Simulation summary

compound, space group, system, functional, remark, result
homogeneous gas reaction in which MoBr4 and SiH2Cl2 swap ligands to yield MoBr3Cl and SiH2BrCl, -, -, CCSD(T)//ωB97X-D3(BJ), not checked against measurements, Δ_rH(298 K) 15.2 kJ mol⁻¹
Si(100)-(2×1) with Cl-Si-Si-Cl surface dimers (one Cl per dimer atom), -, "reaction aniline → NHPh* + H* (by N-H scission, opening one of the surface's Si-Si bonds), 1.18 nm² cell", r2SCAN+rVV10, -, H–Si separation at the saddle point for the bond that forms 1.76 Å; N–Si separation at the saddle point for the bond that forms 1.83 Å; d_TS(N–H) of the bond cleaved in the reaction 1.27 Å; transition-state distance of the cleaved Si-Si bond 3.45 Å; lower bound on ν_imag of the transition state 1077 cm^-1
reaction Al(CH3CH(CH2)CH3)(acac)* → Al(CH3CH(CH2)CH3)* + acac* on Al-terminated RuAl(100), -, acac: acetylacetonate, optB88-vdW//rev-vdW-DF2, the same calculation in rev-vdW-DF2 missed its lab check; DFT didn't follow the whole path, E_a from the adsorbed reactant 2.21 eV
"dissociation step PF(a) → F(a) + P(a) on Ni2Si(100) (δ phase, Ni termination, b < a < c)", -, -, optB88-vdW//rev-vdW-DF2, not checked against measurements; the surface itself rearranges, reaction energy for separately adsorbed reactants and products -0.62 eV
Ge3≡Ge• dangling bond near the GeO2/Ge(001) interface, -, "1.5 Å into the Ge from interface 2, total charge 0, reaction: Ge-H → bare Ge + H in a nearby bond", HISS + transition-state theory with a kT/h prefactor, "one path at one site in one model; may include a change elsewhere in the stack; more than one step, with one saddle converged; not checked against measurements", base-10 logarithm of the zero-point-corrected forward rate in s⁻¹ at 125 °C -12.5; base-10 logarithm of the zero-point-corrected forward rate in s⁻¹ at 400 °C -1.9
amorphous Si3N4 with 4.3 NH2 and 4.3 NH per nm², -, "WCl5 adsorbed on a full inhibitor layer of acetic acid (bound by AcOH + NH2* → C2H3O2* + NH3; 4.3 per nm²), less one molecule per cell,, 1.16 nm² cell, gas at 10 Pa", transition-state theory on rev-vdW-DF2//r2SCAN+rVV10, not checked against measurements; one patch of a glass that a learned potential made; the slab has a lower form; with estimated vibrations, "log10 θ_eq of the intact molecule at 400 °C, neglecting reactions -5.8"
the reaction Mo(NH3)F* → MoF* + NH3* on Mo/N-terminated β-Mo2N(001), -, -, RPBE//rev-vdW-DF2, -, E_a from the adsorbed reactant 0.20 eV
amorphous InGaZnO4 of low density (5.53 g/cm³), -, "O atom (neighbours Zn at 1.91 Å (which has 4 O), Zn at 1.91 Å (4 O), In at 2.06 Å (4 O); H at 2.27 Å; 2.27 Å from the defect) at interstitial H (charge 0; as H on metal; nearest metals Zn at 1.7 Å, In at 2.4 Å, Zn at 2.7 Å, Zn at 3.0 Å and Zn at 3.8 Å)", r2SCAN, a learned potential made the glass; the structure isn't a minimum in HSE06; this form is never the stable one in HSE06, ¹⁷O isotropic hfcc -46.3 MHz; ¹⁷O hyperfine principal value (smallest in magnitude) -27.0 MHz; ¹⁷O hyperfine tensor eigenvalue of second-largest magnitude -28.1 MHz; ¹⁷O hyperfine principal value (largest in magnitude) -84.0 MHz
interstitial N2 in amorphous Ga-Zn-O (Ga:Zn = 1:5), -, "at a site beside a void where it rests at charge 0 as an N2 molecule, with N bonded to Zn at 2.43 Å, and N bonded to no metal, Fermi level at the conduction band minimum, against N2 gas", HSE06, a learned potential made the glass; not checked against measurements; without dispersion; one site in one model, formation energy in charge state 0 1.46 eV
"dried amorphous SiO2, with strained, exposed Si and 1.4 free OH per nm²", -, "HfCl4 adsorbed on a full inhibitor layer of aniline (bound by aniline → C6H6N* + H*; 1.4 per nm²), 1.45 nm² cell", transition-state theory on ωB97M-V//r2SCAN+rVV10, not checked against measurements; one patch of a glass that a learned potential made; the slab has a lower form; with estimated vibrations, "molecular desorption activation energy from the local Arrhenius slope at 250 °C 1.36 eV; log10[k_des,mol (s⁻¹)] at 150 °C 1.8; log10[k_des,mol (s⁻¹)] at 250 °C 4.9; log10[k_des,mol (s⁻¹)] at 350 °C 7.0"
bare α-Al2O3(0001), -, "etch step *Al + *OH + HF(g) → *Al-F + H2O(g) (HF turning OH into H2O; once the site has reacted with 1 HF), 1.37 nm² cell", HSE06-D3(BJ)//r2SCAN+rVV10, not checked against measurements; a barrierless path may exist; a higher saddle may lie on the way; a lower path may exist; a surface atom is also pulled from its site; the saddle covers only a later part of the step, activation barrier relative to the adsorbed state 1.95 eV; transition state energy with respect to the separated reactants 1.32 eV
MoSi2, I4/mmm, "C11b structure, under a constant hydrostatic pressure of 8 GPa, in tension along [100], other stresses relaxed, stress and strain counted from the hydrostatic state", RPBE, -, σ_true at 1% tensile strain 3.73 GPa; σ_true at 2.5% tensile strain 9.02 GPa; σ_true at 5% tensile strain 17.1 GPa; σ_true at 7.5% tensile strain 24.1 GPa; σ_true at 10% tensile strain 30.0 GPa; σ_true at 12.5% tensile strain 34.9 GPa
GaAl7N8, Cm, "interstitial H, an ordered alloy", DD-RSH-CAM, -, "r_min(H–N), charge state q = +1 1.00 Å; r_min(H–Al), charge state q = -1 1.75 Å"
"aqueous cleavage of the In-O bond of In(OH)2(H2O)-OZn(OH)(H2O)2 (a cluster model of an oxide of In, Ga, Zn or Sn, such as IGZO or ITO) by H3PO4", -, "3 further explicit waters, etchant at 1 mol/L, a path on which the metal first binds the new group", ωB97M-V/SMD//B3LYP-D4, "this method missed its lab check; in ωB97M-V/SMD it lies below a neighboring minimum, so is no barrier from that side; includes the metal's uptake of water; the metal may hold too few waters; forms with a further bridge, which can be much lower, were left out", Gibbs free energy of the second transition state (H transfer) relative to the separated reactants at 25 °C -59.3 kJ mol⁻¹
gas-phase reaction Hf(CH3)2Cp2 + cyclo[NHSiH2NHSiH2] → Hf(cyclo[NSiH2NHSiH2])(CH3)Cp2 + CH4, -, second reactant: a molecular model of a silazane ring of two Si; surface modeled: silicon nitride, transition-state theory with Eckart tunneling on ωB97M-V//ωB97X-D3(BJ), not checked against measurements; a structure keeps a stray imaginary mode, "log10 k at 100 °C (high-pressure limit, k in cm³ molecule⁻¹ s⁻¹) -23.3; log10 k at 200 °C (high-pressure limit, k in cm³ molecule⁻¹ s⁻¹) -22.0; log10 k at 300 °C (high-pressure limit, k in cm³ molecule⁻¹ s⁻¹) -21.1; log10 k at 400 °C (high-pressure limit, k in cm³ molecule⁻¹ s⁻¹) -20.4"
the gas-phase dissociative electron attachment e⁻ + ZrCl2(OH) → ZrCl2⁻ + OH, -, -, B2GP-PLYP-D3(BJ)//ωB97X-D3(BJ), not checked against measurements, thermochemical threshold at 0 K 4.25 eV
conversion of the adsorbed aluminum complex Al(acac)(CH3) to Al(CH3)* and acac* on IrAl(110) terminated by a plane of aluminum and iridium atoms, -, acac: acetylacetonate, harmonic transition-state theory on RPBE//rev-vdW-DF2, the saddle has no imaginary mode on a rigid slab; the surface itself rearranges; DFT didn't follow the whole path, log10 of the forward rate coefficient in s⁻¹ at 200 °C -0.5; log10 of the forward rate coefficient in s⁻¹ at 300 °C 2.0; log10 of the forward rate coefficient in s⁻¹ at 400 °C 3.7; log10 of the reverse reaction rate per site in s⁻¹ at unit coverages and 300 °C 5.1
Cu2O(100) with 5.6 bridging OH per nm² (a model of copper's native oxide), -, "HfCl4 adsorbed on a full inhibitor layer of acetic acid (bound by AcOH + OH* → C2H3O2* + H2O; 5.6 per nm²), less one molecule per cell,, 1.43 nm² cell", rev-vdW-DF2//r2SCAN+rVV10, not checked against measurements; includes a rearrangement of the surface, molecular adsorption energy (negative if bound) -1.34 eV
homogeneous gas reaction in which TiF4 and SiH2Cl2 swap ligands to yield TiClF3 and SiH2ClF, -, -, transition-state theory with Eckart tunneling on CCSD(T)//ωB97X-D3(BJ), "not checked against measurements; its basis overbinds saddles with such heavy atoms, so the barrier is probably too low", "log10 k at 100 °C (high-pressure limit, k in cm³ molecule⁻¹ s⁻¹) -22.9; log10 k at 200 °C (high-pressure limit, k in cm³ molecule⁻¹ s⁻¹) -21.1; log10 k at 300 °C (high-pressure limit, k in cm³ molecule⁻¹ s⁻¹) -19.8; log10 k at 400 °C (high-pressure limit, k in cm³ molecule⁻¹ s⁻¹) -19.0"
reaction Ir(MeCp)(cod)(g) + 5 HCHO(g) → Ir(s) + 19/6 cyclo[C(CH2)CHCHCHCH](g) + 5 H2O(g), -, "cod: 1,5-cyclooctadiene", optB88-vdW//rev-vdW-DF2, "this method missed its lab check, putting depositions too far uphill", "ZPE-uncorrected reaction energy (electronic energies only) -1.49 eV; free energy change of the reaction at 200 °C, 1 bar of each gas -3.18 eV; free energy change of the reaction at 300 °C, 1 bar of each gas -3.54 eV; free energy change of the reaction at 400 °C, 1 bar of each gas -3.90 eV"
isolated Rh adatom on Rh(111) with in-surface Pb at a concentration of 1/4 ML, -, -, r2SCAN+rVV10, not checked against measurements; the slab's magnetism may be an artefact; the added element's arrangement is assumed, lowest hopping diffusion barrier 0.578 eV; barrier for replacement of a surface-layer atom by the adatom (exchange process) 1.006 eV
nitrogen–thallium neutral-atom pair in isolation, -, "lowest electronic state found, relative to the separate atoms", scalar-relativistic Hartree-Fock, "not checked against measurements; lacks spin-orbit coupling, which matters here", interaction potential at an internuclear distance of 0.8 Å 175.3 eV; interaction potential at an internuclear distance of 0.9 Å 108.7 eV; interaction potential at an internuclear distance of 1 Å 68.65 eV; interaction potential at an internuclear distance of 1.1 Å 43.86 eV; interaction potential at an internuclear distance of 1.2 Å 28.29 eV; interaction potential at an internuclear distance of 1.3 Å 18.51 eV
Pd2Al3, P-3m1, 0.2 at.% excess Pd, PBEsol + dilute-defect thermodynamics, the same calculation in r2SCAN missed its lab check on diffusion in compounds, "Q_eff for basal-plane diffusion via Al vacancies at 300 °C, E_f + E_m 2.78 eV; Q_eff for basal-plane diffusion via Pd vacancies at 300 °C, E_f + E_m 3.44 eV; basal-plane apparent activation energy for diffusion by the Al interstitial mechanism at 300 °C, formation plus migration 1.65 eV; basal-plane apparent activation energy for diffusion by the Pd interstitial mechanism at 300 °C, formation plus migration 2.09 eV"
CoCp2 adsorbed on bare Ru(0001), -, "coverage 0.99 per nm², intact", r2SCAN+rVV10, -, deformation energy of the substrate 0.12 eV; molecular deformation energy on adsorption 0.49 eV; adsorbate-surface interaction energy relative to the deformed fragments -2.52 eV; dispersion component of the adsorption energy from the nonlocal correlation functional -0.78 eV